First-principles data

DD-PBE0 on HSE06 geometries predicts that B on Si's site next to C on Si's site in α-quartz SiO2 (space group P3221) (charge 0, spin 1/2, about C1 symmetry, nucleus: Si with 4 O at 1.60 to 1.66 Å, 1.66 Å from the atom with the most spin) has a local spin population from Voronoi analysis of 0.001 electrons.
r²SCAN on HSE06 geometries predicts that a Ta interstitial defect (Taᵢ) in 4H-silicon carbide (4H polytype, charge 0, spin 1/2, about C3v symmetry, nucleus: Ta with 6 C at 2.19 to 2.36 Å and 6 Si at 2.25 to 2.48 Å, part of the defect and with the most spin) has a local spin population from Voronoi analysis of 0.366 electrons.
PBEsol on HSE06 geometries gives a Si substitutional on Hf (SiHf) in monoclinic hafnia (charge +1, spin 1/2, about C1 symmetry, nucleus: Hf with 7 O at 2.02 to 2.39 Å, 2.07 Å from the atom with the most spin) a local spin population from Voronoi analysis of -0.009 electrons.
PBEsol on HSE06 geometries predicts that the C–Zn complex (CSi–ZnSi) in silicon (Si) (charge -1, spin 1/2, about Cs symmetry, nucleus: Si with 4 Si at 2.36 to 2.37 Å, 3.88 Å from the atom with the most spin, mean of 2 alike) has a local spin population from Voronoi analysis of 0.015 electrons.
PBEsol on HSE06 geometries gives an Y substitutional on Si (YSi) in β-silicon nitride (charge -2, spin 1/2, about Cs symmetry, nucleus: Y with 5 N at 2.11 to 2.75 Å, part of the defect and with the most spin) (remark: this charge is never the stable one) a local spin population from Voronoi analysis of 0.217 electrons.
r²SCAN on HSE06 geometries gives Al on C's site in C (space group Fd-3m) (charge +1, spin 1, about C3v symmetry, nucleus: C with 4 C at 1.49 to 1.56 Å, 1.49 Å from the atom with the most spin, mean of 3 alike) (remark: probably depends on the cell's size) a local spin population from Voronoi analysis of 0.011 electrons.